Relaxed structures from a DFT study of these cases:
- an O vacancy with added H near the interface of monoclinic HfO2(001) on amorphous SiO2
- an O vacancy near the interface of monoclinic HfO2(001) on amorphous SiO2

They can include metastable forms and reference structures, such as a clean host or a free molecule. Learned potentials proposed many of the starting structures, and made any amorphous part.

A periodic cell (HHf50O177Si39, net moment 1 μB), relaxed in r2SCAN:
267
Lattice="11.4649 0 0 0.1224 11.5557 0 0 0 26.6217" pbc="T T T"
O 10.694 1.696 0.069
O 0.576 4.09 0.087
O 2.877 8.654 0.076
O 7.937 8.82 0.097
O 3.406 11.35 0.095
O 6.111 4.316 0.199
O 1.193 6.746 0.201
O 0.577 9.318 0.503
O 7.422 0.335 0.603
O 9.688 5.281 0.581
Hf 5.635 11.44 0.654
O 5.449 7.014 0.806
Hf 10.001 9.022 0.943
Hf 3.516 6.817 0.996
Hf 0.928 2.269 1.232
Hf 7.826 4.563 1.21
Hf 9.165 0.81 1.323
Hf 4.646 3.179 1.483
Hf 2.429 10.134 1.527
Hf 0.174 5.601 1.603
O 8.341 2.753 1.706
Hf 6.822 8.032 1.682
O 1.233 0.328 1.794
O 3.612 4.917 1.768
O 5.859 9.767 1.873
O 10.642 7.369 1.99
O 10.14 10.713 2.344
O 5.466 1.463 2.395
O 7.787 6.182 2.442
O 0.961 3.842 2.592
O 3.325 8.394 2.564
O 10.828 1.776 2.728
O 6.332 4.054 2.738
O 8.627 8.696 2.71
O 1.73 6.338 2.805
O 3.873 10.987 2.79
O 8.176 0.608 3.238
O 10.355 5.148 3.247
O 3.603 2.907 3.318
O 1.259 9.763 3.272
O 5.937 7.618 3.514
Hf 0.225 0.042 3.632
Hf 7.155 2.314 3.657
Hf 2.614 4.671 3.737
Hf 9.521 7.004 3.708
Hf 4.856 9.382 3.749
Hf 3.99 1.055 4.058
Hf 10.883 3.364 4.139
Hf 1.792 7.988 4.126
Hf 8.685 10.348 4.062
Hf 6.339 5.71 4.165
O 1.949 0.825 4.407
O 6.676 10.079 4.437
O 8.863 3.074 4.467
O 4.348 5.442 4.462
O 11.253 7.585 4.556
O 5.902 1.346 5.034
O 10.559 10.577 5.019
O 1.333 3.653 5.127
O 8.242 5.953 5.104
O 3.67 8.28 5.159
O 11.164 1.494 5.336
O 6.606 3.811 5.35
O 2.081 6.093 5.411
O 8.969 8.411 5.366
O 4.398 10.755 5.353
O 3.618 2.03 5.94
O 1.381 8.992 5.929
O 8.301 11.329 5.904
O 10.512 4.388 5.963
O 5.981 6.601 6.054
Hf 1.605 1.755 6.294
Hf 8.497 4.074 6.326
Hf 10.866 8.638 6.338
Hf 6.311 10.982 6.295
Hf 3.95 6.377 6.376
Hf 9.923 0.435 6.696
Hf 5.342 2.769 6.713
Hf 0.786 5.075 6.793
Hf 7.725 7.364 6.781
Hf 3.128 9.673 6.751
O 2.148 11.457 7.039
O 8.976 2.251 7.112
O 4.372 4.545 7.124
O 6.736 9.142 7.092
O 11.327 6.87 7.226
O 10.897 10.295 7.632
O 6.23 1.063 7.653
O 1.673 3.364 7.726
O 8.594 5.666 7.758
O 4.025 7.97 7.766
O 4.801 10.534 7.933
O 0.114 1.306 7.95
O 7.03 3.645 7.977
O 2.461 5.934 8.039
O 9.368 8.209 8.033
O 8.836 0.093 8.508
O 2.029 9.314 8.514
O 4.315 2.456 8.555
O 11.174 4.721 8.627
O 6.689 7.05 8.681
Hf 7.926 1.887 8.893
Hf 5.684 8.82 8.941
Hf 1.103 11.127 8.877
Hf 3.336 4.222 8.976
Hf 10.244 6.527 9.07
Hf 4.719 0.611 9.284
Hf 0.181 2.905 9.378
Hf 7.119 5.219 9.427
Hf 9.395 9.85 9.351
Hf 2.509 7.565 9.456
O 2.72 0.27 9.665
O 7.41 9.541 9.727
O 9.652 2.449 9.859
O 5.112 4.914 9.85
O 0.543 7.115 9.915
O 6.609 0.847 10.245
O 11.273 10.138 10.196
O 2.046 3.182 10.314
O 8.982 5.381 10.393
O 4.447 7.744 10.393
O 7.343 3.301 10.526
O 5.151 10.238 10.512
O 0.476 1.001 10.551
O 2.844 5.608 10.637
O 9.704 7.915 10.737
O 4.335 1.61 11.083
O 2.122 8.842 11.114
O 8.984 10.964 11.133
O 11.269 3.872 11.264
Hf 2.33 1.215 11.539
O 6.734 6.124 11.523
Hf 9.228 3.632 11.586
Hf 4.728 5.925 11.628
Hf 7.075 10.463 11.604
Hf 0.126 8.245 11.716
Hf 6.149 2.197 11.79
Hf 10.769 11.538 11.833
Hf 3.869 9.468 11.901
Hf 1.573 4.592 12.042
Hf 8.425 7.033 12.395
O 7.547 8.768 12.384
O 3.033 11.142 12.354
O 5.024 3.855 12.476
O 1.475 6.87 12.568
O 11.015 9.832 12.704
O 9.655 1.658 12.791
O 7.224 0.668 12.873
O 2.559 2.89 12.866
O 7.624 3.073 13.046
O 4.018 7.718 13.009
O 9.369 4.937 13.09
O 5.466 10.507 13.084
O 0.709 0.653 13.157
O 10.497 7.072 13.197
O 3.306 5.394 13.269
O 4.795 1.599 13.624
Si 8.266 1.703 13.642
Si 4.024 3.111 13.55
Si 2.728 6.883 13.591
O 0.494 4.78 13.67
Si 10.6 5.575 13.954
Si 5.039 0.041 14.244
O 1.603 9.807 14.267
O 8.07 6.915 14.373
Si 0.839 11.276 14.47
O 10.788 11.016 15.042
O 3.955 3.57 15.053
O 2.298 7.385 15.071
O 3.931 11.03 15.086
O 8.219 1.662 15.265
O 6.158 0.215 15.384
Si 1.602 8.778 15.538
O 8.941 9.111 15.54
O 10.399 5.354 15.552
O 1.524 0.387 15.731
Si 8.228 7.654 15.781
O 11.514 8.627 15.945
Si 10.339 9.766 15.989
Si 6.914 1.351 16.232
Si 2.908 11.096 16.319
O 6.018 2.699 16.448
Si 4.636 3.56 16.506
O 6.774 7.81 16.454
O 2.446 9.569 16.686
O 4.838 5.115 16.877
O 9.065 6.913 16.989
Si 10.264 5.837 17.09
O 3.525 2.923 17.478
O 10.218 10.327 17.481
O 3.428 0.279 17.592
O 0.188 6.519 17.566
O 7.245 0.734 17.686
O 4.582 7.666 17.714
Si 6.095 8.272 17.829
O 6.325 9.861 17.9
Si 4.217 6.106 18.004
O 2.636 5.913 18.159
O 9.992 4.694 18.256
Si 3.088 1.665 18.374
O 1.512 1.685 18.693
Si 7.052 11.054 18.717
Si 1.215 6.322 18.791
Si 10.071 10.552 19.059
O 6.672 7.654 19.235
O 10.753 0.335 19.448
O 4.956 5.659 19.372
O 8.479 10.65 19.384
O 1.367 7.68 19.63
O 4.002 1.742 19.69
Si 10.691 4.354 19.717
Si 0.391 1.439 19.843
O 0.63 5.163 19.758
O 10.754 9.323 19.867
O 5.977 11.4 19.864
O 11.011 2.8 19.972
Si 6.16 6.41 20.135
O 7.387 5.409 20.399
O 1.805 10.11 20.393
Si 0.733 8.886 20.473
Si 4.828 0.775 20.682
O 9.779 4.78 20.995
O 1.196 0.978 21.193
Si 2.206 11.2 21.543
O 3.809 11.503 21.506
O 5.816 1.68 21.571
Si 8.318 4.941 21.636
O 5.538 6.802 21.596
O 5.188 4.167 22.03
O 0.527 8.459 22.027
O 7.703 3.545 22.252
Si 6.189 2.959 22.455
Si 5.036 5.663 22.633
O 8.294 6.108 22.798
O 1.763 10.528 22.954
O 3.545 5.848 23.149
Si 0.73 9.332 23.382
O 10.754 9.853 23.884
O 5.915 2.462 23.982
O 5.992 5.709 23.961
Si 7.373 6.526 24.077
O 9.94 0.743 24.328
O 7.05 8.078 24.317
O 11.464 2.824 24.444
O 1.626 4.833 24.372
O 8.228 10.326 24.427
O 3.411 1.361 24.595
Si 3.156 5.214 24.598
O 1.292 8.399 24.582
Si 9.737 10.764 24.735
O 10.592 5.292 24.776
Si 4.617 2.379 24.943
O 4.007 3.876 25
Si 11.18 1.397 25.132
Si 0.336 4.259 25.089
O 1.012 0.404 25.165
Si 7.241 9.377 25.294
O 8.101 5.953 25.437
O 3.506 6.229 25.748
O 5.928 10.191 25.726
Si 9.694 6.149 25.795
Si 2.414 1.003 25.905
H 5.817 4.785 26.025
O 10.142 7.661 25.971
Si 1.376 8.233 26.179
O 9.901 10.727 26.362
O 5.082 1.912 26.452

A periodic cell (HHf50O177Si39, net moment 1 μB), relaxed in r2SCAN:
267
Lattice="11.4649 0 0 0.1224 11.5557 0 0 0 26.6217" pbc="T T T"
O 10.683 1.696 0.089
O 0.591 4.09 0.083
O 2.882 8.675 0.068
O 7.945 8.793 0.116
O 3.455 11.384 0.118
O 1.212 6.753 0.217
O 6.208 4.035 0.298
O 0.578 9.316 0.512
O 7.382 0.353 0.611
O 9.671 5.262 0.585
O 5.469 6.984 0.792
Hf 5.611 11.337 0.755
Hf 3.538 6.824 0.956
Hf 10.002 8.996 0.95
Hf 0.917 2.268 1.241
Hf 9.145 0.779 1.341
Hf 7.798 4.493 1.26
Hf 4.714 3.279 1.506
Hf 2.427 10.128 1.537
Hf 0.165 5.594 1.599
Hf 6.856 7.952 1.696
O 1.249 0.326 1.797
O 8.371 2.701 1.79
O 3.623 4.949 1.791
O 5.918 9.711 1.913
O 10.646 7.356 2.005
O 5.467 1.486 2.339
O 10.149 10.695 2.361
O 7.782 6.168 2.481
O 0.966 3.834 2.595
O 3.329 8.386 2.557
O 10.841 1.762 2.741
O 8.64 8.674 2.726
O 3.941 10.981 2.741
O 6.343 4.046 2.842
O 1.705 6.327 2.829
O 8.161 0.561 3.248
O 3.628 2.934 3.341
O 10.356 5.131 3.258
O 1.284 9.763 3.279
O 5.928 7.59 3.525
Hf 0.228 0.034 3.642
Hf 7.186 2.292 3.685
Hf 9.526 6.982 3.723
Hf 2.611 4.676 3.756
Hf 4.867 9.354 3.76
Hf 3.997 1.068 4.034
Hf 1.795 7.974 4.131
Hf 8.694 10.314 4.083
Hf 10.89 3.355 4.151
Hf 6.347 5.702 4.209
O 1.966 0.818 4.397
O 8.877 3.043 4.507
O 4.349 5.434 4.492
O 6.682 10.043 4.461
O 11.257 7.581 4.566
O 5.897 1.325 5.021
O 10.568 10.566 5.031
O 1.336 3.644 5.134
O 8.252 5.942 5.138
O 3.672 8.263 5.165
O 11.179 1.477 5.343
O 4.394 10.741 5.342
O 6.625 3.792 5.4
O 2.08 6.088 5.427
O 8.975 8.4 5.383
O 3.627 2.017 5.938
O 1.387 8.983 5.934
O 8.303 11.323 5.913
O 10.52 4.381 5.974
O 5.984 6.597 6.087
Hf 1.617 1.744 6.298
Hf 10.874 8.627 6.35
Hf 6.308 10.97 6.298
Hf 8.506 4.063 6.359
Hf 3.95 6.367 6.395
Hf 9.927 0.425 6.706
Hf 5.342 2.758 6.724
Hf 0.789 5.065 6.806
Hf 7.733 7.357 6.805
Hf 3.132 9.664 6.753
O 2.152 11.447 7.04
O 8.993 2.242 7.136
O 4.377 4.534 7.14
O 6.741 9.136 7.107
O 11.332 6.862 7.24
O 10.901 10.286 7.641
O 6.235 1.055 7.656
O 1.677 3.354 7.729
O 8.6 5.657 7.786
O 4.028 7.965 7.777
O 4.803 10.528 7.934
O 0.12 1.296 7.956
O 7.04 3.633 8.005
O 9.374 8.2 8.045
O 2.466 5.926 8.052
O 8.841 0.083 8.516
O 2.03 9.305 8.516
O 4.314 2.444 8.561
O 11.177 4.712 8.639
O 6.696 7.045 8.702
Hf 7.932 1.877 8.909
Hf 1.106 11.118 8.882
Hf 3.34 4.213 8.988
Hf 5.687 8.813 8.951
Hf 10.248 6.52 9.084
Hf 4.723 0.602 9.29
Hf 0.183 2.894 9.384
Hf 7.122 5.211 9.448
Hf 9.397 9.841 9.36
Hf 2.512 7.561 9.465
O 2.725 0.258 9.669
O 7.412 9.538 9.735
O 9.657 2.437 9.877
O 5.114 4.903 9.864
O 0.548 7.108 9.927
O 11.276 10.132 10.204
O 6.611 0.84 10.254
O 2.046 3.174 10.316
O 8.986 5.382 10.417
O 4.448 7.736 10.404
O 7.351 3.294 10.543
O 5.153 10.232 10.518
O 0.479 0.993 10.551
O 2.846 5.601 10.646
O 9.709 7.915 10.741
O 4.336 1.606 11.085
O 2.126 8.843 11.119
O 8.983 10.961 11.139
O 11.272 3.864 11.273
Hf 2.332 1.206 11.539
O 6.733 6.113 11.533
Hf 9.232 3.623 11.602
Hf 4.726 5.92 11.64
Hf 7.077 10.456 11.612
Hf 0.13 8.248 11.722
Hf 6.15 2.191 11.799
Hf 10.767 11.538 11.834
Hf 3.872 9.464 11.91
Hf 1.572 4.588 12.046
Hf 8.432 7.023 12.389
O 7.549 8.756 12.382
O 3.041 11.14 12.364
O 5.021 3.847 12.485
O 1.479 6.872 12.574
O 11.012 9.835 12.71
O 9.655 1.655 12.805
O 7.226 0.664 12.884
O 2.553 2.883 12.859
O 4.019 7.716 13.021
O 0.711 0.652 13.149
O 7.621 3.07 13.058
O 9.376 4.928 13.104
O 5.475 10.499 13.092
O 10.502 7.068 13.193
O 3.306 5.393 13.278
Si 4.015 3.095 13.547
O 4.789 1.587 13.622
Si 2.728 6.881 13.6
Si 8.264 1.702 13.655
O 0.5 4.781 13.678
Si 10.606 5.577 13.958
Si 5.04 0.034 14.249
O 1.6 9.804 14.266
O 8.083 6.91 14.366
Si 0.838 11.276 14.463
O 10.789 11.026 15.044
O 3.914 3.541 15.05
O 2.291 7.385 15.079
O 3.937 11.005 15.087
O 8.212 1.673 15.278
O 6.15 0.231 15.394
Si 1.593 8.779 15.54
O 8.938 9.122 15.525
O 10.408 5.37 15.557
O 1.53 0.395 15.713
Si 8.23 7.663 15.767
O 11.504 8.634 15.942
Si 10.333 9.776 15.986
Si 6.899 1.376 16.237
Si 2.904 11.096 16.31
O 5.998 2.723 16.44
O 6.768 7.822 16.419
Si 4.609 3.575 16.494
O 2.429 9.577 16.691
O 4.798 5.142 16.817
O 9.061 6.93 16.984
Si 10.265 5.859 17.091
O 3.505 2.952 17.484
O 10.204 10.333 17.48
O 3.416 0.299 17.573
O 0.185 6.546 17.571
O 7.223 0.773 17.7
O 4.572 7.699 17.666
Si 6.083 8.31 17.781
O 6.319 9.899 17.83
Si 4.216 6.137 17.96
O 2.64 5.952 18.159
O 9.994 4.713 18.252
Si 3.054 1.68 18.353
O 1.476 1.691 18.665
Si 7.029 11.068 18.697
Si 1.216 6.344 18.793
Si 10.049 10.566 19.056
O 6.659 7.724 19.197
O 5.001 5.681 19.297
O 10.722 0.355 19.446
O 8.453 10.66 19.371
O 1.352 7.698 19.64
O 3.953 1.739 19.676
Si 10.695 4.376 19.712
O 0.644 5.17 19.747
Si 0.369 1.454 19.832
O 5.926 11.369 19.836
O 10.741 9.347 19.873
O 11 2.821 19.974
Si 6.162 6.47 20.089
O 7.411 5.505 20.373
O 1.8 10.126 20.4
Si 0.72 8.908 20.479
Si 4.806 0.781 20.646
O 9.79 4.827 20.984
O 1.184 0.997 21.178
O 5.835 1.727 21.445
O 5.489 6.859 21.525
Si 2.193 11.223 21.545
O 3.799 11.538 21.522
Si 8.325 5.009 21.611
O 5.158 4.22 21.916
O 0.512 8.484 22.034
O 7.686 3.6 22.174
Si 6.171 3.021 22.322
Si 5.012 5.707 22.56
O 8.303 6.146 22.792
O 1.735 10.559 22.958
O 3.521 5.876 23.095
Si 0.715 9.351 23.391
O 5.86 2.489 23.833
O 5.978 5.725 23.865
O 10.736 9.856 23.906
Si 7.351 6.525 24.07
O 7.028 8.079 24.325
O 9.939 0.742 24.356
O 1.595 4.888 24.354
O 0.041 2.805 24.459
Si 3.137 5.253 24.547
O 8.205 10.33 24.465
O 3.395 1.341 24.6
O 1.288 8.416 24.586
Si 4.565 2.418 24.775
O 10.563 5.258 24.779
Si 9.718 10.764 24.76
O 3.939 3.874 24.908
Si 0.336 4.262 25.085
O 1.014 0.387 25.213
Si 11.184 1.389 25.158
Si 7.228 9.355 25.322
O 8.086 5.961 25.418
O 3.496 6.248 25.71
Si 9.667 6.123 25.8
O 5.912 10.145 25.786
Si 2.416 1.009 25.934
O 10.152 7.63 25.991
O 5.26 1.889 26.247
Si 1.377 8.237 26.182
H 6.144 2.322 26.302
O 9.884 10.723 26.388

A periodic cell (HHf50O177Si39, net moment 1 μB), relaxed in r2SCAN:
267
Lattice="11.4649 0 0 0.1224 11.5557 0 0 0 26.6217" pbc="T T T"
O 10.677 1.705 0.066
O 0.544 4.098 0.071
O 2.85 8.662 0.076
O 7.89 8.822 0.11
O 1.147 6.758 0.2
O 6.231 4.119 0.287
O 9.677 5.321 0.542
O 0.564 9.328 0.54
O 7.498 0.305 0.643
O 5.416 7.047 0.784
Hf 5.773 11.482 0.79
Hf 3.502 6.794 0.976
Hf 9.974 9.033 0.964
Hf 0.942 2.268 1.206
Hf 7.821 4.5 1.244
Hf 9.243 0.82 1.382
Hf 4.807 3.246 1.42
Hf 0.149 5.593 1.59
Hf 2.37 10.093 1.576
Hf 6.831 7.972 1.688
O 1.274 0.333 1.783
O 8.398 2.706 1.797
O 3.66 4.913 1.756
O 5.945 9.753 1.926
O 10.639 7.372 1.998
O 5.565 1.483 2.391
O 10.187 10.711 2.374
O 7.776 6.187 2.464
O 0.97 3.839 2.571
O 3.319 8.405 2.567
O 3.933 11.033 2.636
O 10.86 1.764 2.732
O 8.635 8.699 2.721
O 6.367 4.042 2.829
O 1.753 6.325 2.78
O 10.351 5.136 3.24
O 8.209 0.581 3.28
O 3.637 2.898 3.284
O 1.272 9.756 3.289
O 5.917 7.604 3.523
Hf 0.243 0.047 3.656
Hf 7.206 2.304 3.698
Hf 2.652 4.645 3.702
Hf 9.527 6.998 3.71
Hf 4.877 9.38 3.725
Hf 4.018 1.075 4.024
Hf 10.912 3.37 4.144
Hf 1.812 7.946 4.142
Hf 8.703 10.327 4.091
Hf 6.359 5.705 4.189
O 1.987 0.808 4.394
O 8.908 3.056 4.51
O 4.364 5.42 4.477
O 6.691 10.056 4.462
O 11.267 7.57 4.561
O 5.914 1.329 5.039
O 10.583 10.576 5.037
O 1.361 3.646 5.112
O 8.261 5.948 5.124
O 3.688 8.267 5.157
O 11.197 1.484 5.335
O 4.393 10.749 5.304
O 6.646 3.796 5.392
O 2.095 6.093 5.404
O 8.988 8.405 5.375
O 3.642 2.033 5.919
O 1.397 8.98 5.927
O 8.314 11.314 5.931
O 10.543 4.394 5.962
O 5.996 6.596 6.072
Hf 1.637 1.75 6.29
Hf 10.885 8.627 6.346
Hf 6.314 10.976 6.292
Hf 8.526 4.069 6.353
Hf 3.966 6.369 6.38
Hf 9.943 0.429 6.71
Hf 5.36 2.762 6.721
Hf 3.144 9.665 6.741
Hf 0.811 5.071 6.793
Hf 7.742 7.36 6.796
O 2.166 11.45 7.032
O 9.008 2.248 7.134
O 4.394 4.539 7.135
O 6.749 9.136 7.099
O 11.35 6.865 7.236
O 10.915 10.286 7.639
O 6.249 1.058 7.66
O 1.691 3.358 7.718
O 8.614 5.663 7.776
O 4.041 7.966 7.767
O 4.811 10.534 7.915
O 0.136 1.299 7.952
O 7.055 3.637 8.001
O 2.48 5.928 8.041
O 9.386 8.202 8.039
O 8.863 0.09 8.522
O 2.045 9.308 8.508
O 4.322 2.445 8.55
O 11.191 4.713 8.628
O 6.705 7.045 8.694
Hf 7.945 1.881 8.909
Hf 5.699 8.815 8.941
Hf 1.119 11.119 8.877
Hf 3.354 4.216 8.981
Hf 10.261 6.519 9.078
Hf 4.736 0.605 9.285
Hf 0.194 2.899 9.379
Hf 7.135 5.213 9.444
Hf 9.411 9.842 9.359
Hf 2.525 7.562 9.458
O 2.737 0.263 9.661
O 7.423 9.541 9.729
O 9.669 2.442 9.876
O 5.127 4.901 9.863
O 0.561 7.106 9.922
O 11.29 10.133 10.2
O 6.623 0.842 10.253
O 2.057 3.178 10.309
O 8.998 5.378 10.409
O 4.461 7.738 10.396
O 7.362 3.296 10.543
O 5.162 10.235 10.507
O 0.491 0.995 10.55
O 2.859 5.603 10.643
O 9.72 7.913 10.739
O 4.348 1.612 11.078
O 2.137 8.838 11.113
O 8.997 10.957 11.141
O 11.283 3.869 11.27
Hf 2.344 1.209 11.534
O 6.745 6.116 11.532
Hf 9.243 3.626 11.602
Hf 4.737 5.919 11.639
Hf 7.087 10.459 11.607
Hf 0.14 8.243 11.719
Hf 6.16 2.193 11.799
Hf 10.782 11.537 11.836
Hf 3.883 9.462 11.901
Hf 1.581 4.591 12.045
Hf 8.438 7.027 12.4
O 7.557 8.761 12.382
O 3.046 11.137 12.35
O 5.033 3.85 12.491
O 1.488 6.869 12.574
O 11.029 9.831 12.705
O 9.665 1.653 12.803
O 7.235 0.663 12.88
O 2.565 2.885 12.854
O 4.029 7.714 13.013
O 7.634 3.068 13.058
O 9.383 4.932 13.106
O 5.476 10.499 13.088
O 0.722 0.652 13.155
O 10.509 7.069 13.2
O 3.316 5.391 13.282
O 4.801 1.588 13.615
Si 4.023 3.096 13.551
Si 2.738 6.881 13.6
Si 8.274 1.698 13.654
O 0.507 4.78 13.677
Si 10.614 5.577 13.964
Si 5.043 0.035 14.246
O 1.612 9.81 14.271
O 8.078 6.918 14.375
Si 0.845 11.278 14.471
O 10.791 11.017 15.034
O 3.914 3.519 15.061
O 2.305 7.39 15.078
O 3.933 11.033 15.09
O 8.219 1.662 15.277
O 6.159 0.219 15.387
Si 1.609 8.784 15.543
O 10.419 5.369 15.564
O 8.946 9.111 15.551
O 1.525 0.393 15.733
Si 8.226 7.656 15.786
O 11.52 8.636 15.949
Si 10.344 9.774 15.99
Si 6.906 1.36 16.237
Si 2.91 11.105 16.325
O 6.008 2.711 16.44
O 6.767 7.818 16.447
Si 4.618 3.561 16.501
O 2.449 9.579 16.693
O 4.793 5.132 16.817
O 9.049 6.904 16.995
Si 10.259 5.844 17.104
O 3.531 2.941 17.511
O 10.228 10.355 17.475
O 3.427 0.295 17.595
O 0.164 6.55 17.598
O 7.225 0.745 17.695
O 4.566 7.672 17.692
Si 6.08 8.275 17.821
O 6.316 9.864 17.895
Si 4.195 6.111 17.968
O 2.615 5.933 18.153
O 9.993 4.691 18.261
Si 3.091 1.674 18.393
O 1.515 1.692 18.717
Si 7.042 11.055 18.717
Si 1.203 6.334 18.811
Si 10.07 10.566 19.054
O 6.641 7.651 19.229
O 4.955 5.628 19.31
O 8.476 10.655 19.372
O 10.749 0.346 19.462
O 4.007 1.737 19.708
Si 10.68 4.362 19.732
O 1.364 7.681 19.667
O 0.622 5.17 19.772
Si 0.388 1.449 19.863
O 10.752 9.331 19.852
O 5.971 11.387 19.872
O 11.01 2.811 19.998
Si 6.124 6.394 20.111
O 7.356 5.405 20.391
O 1.799 10.116 20.411
Si 0.718 8.899 20.484
Si 4.838 0.773 20.698
O 9.754 4.799 20.995
O 1.191 0.98 21.214
O 5.448 6.776 21.548
O 3.813 11.505 21.524
O 5.842 1.666 21.58
Si 8.29 4.971 21.638
Si 2.209 11.205 21.557
O 5.162 4.135 22.014
O 0.477 8.498 22.041
O 7.689 3.574 22.27
Si 6.186 2.958 22.466
Si 5 5.635 22.611
O 8.253 6.17 22.764
O 1.785 10.521 22.974
O 3.514 5.776 23.159
Si 0.685 9.377 23.389
O 5.972 5.713 23.909
O 10.724 9.955 23.87
O 5.904 2.447 23.988
Si 7.323 6.556 24.059
O 6.932 8.1 24.331
O 9.736 0.795 24.364
O 11.152 2.971 24.43
O 1.651 4.663 24.364
O 3.372 1.421 24.508
O 8.168 10.307 24.468
Si 3.155 5.152 24.62
O 1.237 8.456 24.603
O 10.678 5.488 24.764
Si 9.666 10.787 24.76
O 0.87 0.607 24.904
Si 4.621 2.37 24.961
Si 10.99 1.513 25.071
O 4.02 3.858 25.112
Si 0.282 4.321 25.078
Si 7.158 9.376 25.326
O 8.117 6.032 25.382
Si 2.244 1.122 25.7
O 3.404 6.241 25.73
H 3.453 10.597 25.701
Si 9.681 6.229 25.785
O 5.863 10.226 25.791
O 10.125 7.746 25.987
Si 1.334 8.241 26.192
O 9.902 10.733 26.377
O 3.121 11.219 26.375
O 5.017 1.779 26.45
